With r2SCAN+rVV10, we obtain for I4/mmm In(101) on Fd-3m Ge(111), fit 3 a smallest cross-interface atomic separation of 2.75 Å and an interface dipole Δ of -1.01 eV.
Calculations on the tin dioxide (101)/silica(101) (P4$_1$2$_1$2) interface, fit 3 with r2SCAN+rVV10 yield a smallest cross-interface atomic separation of 1.65 Å.